Simulation summary

Al$_{2}$Au$_{4}$Hf$_{3}$ in C2/m by DFT (r2SCAN) → unscreened Drude ħω_p 4.82 eV, minimum unscreened plasma energy over polarizations 3.26 eV, position of the lowest plasmon resonance 14.19 eV, LSPR quality factor −ε′/ε″ (λ = 633 nm) 0.05, total solar absorptance of an opaque surface 42 %, light transmittance τ$_{v}$ of a 10 nm layer 26 %
PtAuF6 in P-1 by DFT (r2SCAN) → avg. Bader charge (Pt) 2.04 e, avg. Bader charge (Au) 1.29 e, avg. Bader charge (F) -0.55 e
Ge$_{4}$Pd$_{3}$SiSr$_{2}$ in P$\bar{4}$m2 by DFT (r2SCAN) → volume 19.8 Å3/atom
DySbSc in P4/nmm by r2SCAN+rVV10 → mean atoms-in-molecules (AIM) basin volume for Dy 21.5 Å³, mean atoms-in-molecules (AIM) basin volume for Sc 15.4 Å³, mean atoms-in-molecules (AIM) basin volume for Sb 38.8 Å³
Mg2Ir2B in Cmmm by DFT (r2SCAN) → real part ε$_{1}$ of the complex permittivity for 633 nm light 2.3, ε$_{2}$ at 633 nm 14
O$_{8}$Rb$_{3}$Ru$_{2}$ in R$\bar{3}$m by DFT (r2SCAN) → local magnetic moment on Ru 0.59 μB
ordered YTe$_{0.25}$Se$_{0.75}$ in Pm$\bar{3}$m by r2SCAN+rVV10 → real part ε$_{1}$ of the complex permittivity for 633 nm light -4.6, ε$_{2}$ at 633 nm 2.1
Ca4ScGa5 in P4/mmm by DFT (r2SCAN) → PDOS(E$_{F}$) of calcium 3d orbitals per eV per atom of Ca 0.28, PDOS(E$_{F}$) of scandium 3d orbitals per eV per atom of Sc 0.69, PDOS(E$_{F}$) of gallium 4s orbitals per eV per atom of Ga 0.043, PDOS(E$_{F}$) of gallium 4p orbitals per eV per atom of Ga 0.40
Ca2Ir3CuGe4 in P-4m2 by DFT (r2SCAN) → mean atoms-in-molecules (AIM) basin volume for Ca 13.2 Å³, mean atoms-in-molecules (AIM) basin volume for Ir 24.4 Å³, mean atoms-in-molecules (AIM) basin volume for Cu 14.5 Å³, mean atoms-in-molecules (AIM) basin volume for Ge 16.3 Å³
TaSbF10 in P-1 by r2SCAN+rVV10 → shear modulus G 12.4 GPa, Young's modulus of elasticity 29.8 GPa, Poisson's coefficient ν 0.20, D$_{calc}$ 4.79 g/cm3, bulk modulus (K) 15.7 GPa, universal anisotropy index (5G_V/G$_{R}$ + K$_{V}$/K$_{R}$ − 6) 0.54
GaSrZn in C2/m by DFT (r2SCAN) → imaginary part of the interband dielectric function at 0.5 eV 26, imaginary part of the interband dielectric function at 0.75 eV 27, imaginary part of the interband dielectric function at 1 eV 29, imaginary part of the interband dielectric function at 1.25 eV 20, imaginary part of the interband dielectric function at 1.5 eV 20, imaginary part of the interband dielectric function at 2 eV 24
Ca$_{2}$IrMg$_{3}$ in P6$_{3}$/mmc by DFT (r2SCAN) (remark: metallic, and in good metals electrons carry most of the heat) → B/G ratio 2.43, P-wave velocity V$_{P}$ 4.36 km/s, transverse speed of sound 2.25 km/s, average sound velocity 2.51 km/s, θ$_{D}$ 262 K, minimum lattice thermal conductivity κ$_{min}$ 0.60 W/m·K
AsGeTe$_{2}$Y$_{4}$ in P2/m by r2SCAN+rVV10 → modulus of the arsenic nuclear quadrupole coupling e²Qq/h 7.61 MHz, As NQR frequency ν$_{NQR}$ (highest line) 4.29 MHz
F$_{2}$Ra in Fm$\bar{3}$m by DFT (r2SCAN) → m$_{e}$* 0.44 m_e
CuNi$_{3}$ in Pnma by DFT (r2SCAN) → net magnetization 0.51 T, spin polarization ratio at the Fermi level -68 %
Bi$_{4}$PaPrSr$_{2}$ in P2/m by r2SCAN+rVV10 shifted to the HSE06 gap (remark: 4f levels left out) → theoretical offset of the absorption onset above the band gap 0.08 eV, lowest photon energy with direct absorption coefficient α$_{dir}$ ≥ 10 μm⁻¹ 1.01 eV, direct-transition absorption coefficient α(589 nm) 44 per μm, ideal solar cell efficiency η (thickness L = 0.5 μm, direct absorption) 7.3 %
F$_{8}$InPaTl$_{2}$ in I$\bar{4}$m2 by r2SCAN shifted to the HSE06 gap → n$_{o}$(589 nm) 1.86, index of refraction along c at a wavelength of 589 nm 1.87
I$_{6}$PuSr in C2/c by r2SCAN+rVV10 → Pu 6d PDOS per atom integrated over occupied states 2.4, Pu 5f PDOS per atom integrated over occupied states 5.1, occupied Pu 5f band centre relative to the VBM -1.26 eV, I 5p PDOS per atom integrated over occupied states 5.3, occupied I 5p band centre relative to the VBM -1.22 eV
C$_{3}$HfZr$_{2}$ in P$\bar{3}$m1 by DFT (r2SCAN) → small-sphere absorption in water over the 400–700 nm range 16 μm²/μm³, small-sphere absorption in water over the 700–1350 nm range 6.6 μm²/μm³
OZr$_{6}$ in P$\bar{3}$1m by DFT (r2SCAN) → L* 81, CIELAB a* 0.00, b* (CIELAB color) 1, CIE 1976 a,b chroma 1
Sr2CdBiAs (strontium cadmium bismuth arsenide) in Cmc21 by r2SCAN+rVV10 → As 4s PDOS per atom integrated over occupied states 1.8, occupied As 4s band centre relative to the VBM -10.30 eV, As 4p PDOS per atom integrated over occupied states 4.8, occupied As 4p band centre relative to the VBM -2.00 eV
Cl$_{4}$CsLiPu in P2$_{1}$/m by r2SCAN+rVV10 → local magnetic moment on Pu 5.38 μB
AlBa$_{2}$O$_{6}$Ru in Fm$\bar{3}$m by DFT (r2SCAN) → electron effective mass for density of states calculations 1.6 m_e, conduction-band effective DOS at 300 K 5e+19 cm^-3, energy distance to the next-lowest conduction band with the same spin orientation 0.49 eV, hole mass 2.6 m_e, m*$_{DOS}$,h 3.1 m_e, effective density of states at the valence band edge at 300 K 1.4e+20 cm^-3
Hf3Au4Sn4 in I-42m by DFT (r2SCAN) → E_above_hull 0.0 meV atom⁻¹, cohesive energy 4.60 eV per atom, D$_{calc}$ 11.32 g/cm3, E$_{form}$ (SOC) -0.470 eV per atom
C$_{5}$Ca$_{4}$Co$_{2}$Ni in C2/m by DFT (r2SCAN) → PDOS(E$_{F}$) of calcium 3d orbitals per eV per atom of Ca 0.14, PDOS(E$_{F}$) of cobalt 3d orbitals per eV per atom of Co 0.69, PDOS(E$_{F}$) of nickel 3d orbitals per eV per atom of Ni 0.50, PDOS(E$_{F}$) of carbon 2p orbitals per eV per atom of C 0.21
InSnBr2F in P21/m by hybrid DFT (HSE06) → theoretical smallest direct gap 2.89 eV, theoretical SOC-corrected band gap 2.71 eV, theoretical lowest direct energy gap with spin–orbit effects 2.86 eV
Nd3AgSiSe7 in P63 by r2SCAN+rVV10 (remark: 4f levels left out) → ∂E$_{g}$/∂p -24.2 meV/GPa, theoretical hydrostatic deformation potential of the gap (dE_g/dlnV) 1.53 eV, theoretical derivative of the smallest direct gap with respect to ln V 0.83 eV, bulk modulus (K) 63.4 GPa
C30H22Cl4CuN8O4 in P-1 by r2SCAN+rVV10 → m*$_{h}$ (17° off [1$\bar{1}$0]) 49 m_e
N$_{2}$OS$_{3}$ in Cc by r2SCAN+rVV10 → heat of formation 0.10 eV per atom
BaIn$_{3}$Rh in Cmmm by DFT (r2SCAN) → PDOS(E$_{F}$) of barium 5d orbitals per eV per atom of Ba 0.36, PDOS(E$_{F}$) of rhodium 4d orbitals per eV per atom of Rh 0.52, PDOS(E$_{F}$) of indium 5s orbitals per eV per atom of In 0.043, PDOS(E$_{F}$) of indium 5p orbitals per eV per atom of In 0.35
Al$_{9}$Ni$_{3}$Si in P6$_{3}$/mmc by DFT (r2SCAN) → imaginary part of the interband dielectric function at 3 eV 14, imaginary part of the interband dielectric function at 5 eV 8.0
AgCs$_{2}$I$_{6}$Np in P$\bar{3}$m1 by r2SCAN+rVV10 → E_above_hull 0.0 meV atom⁻¹, cohesive energy 3.20 eV per atom, D$_{calc}$ 5.31 g/cm3, E$_{form}$ (SOC) -1.331 eV per atom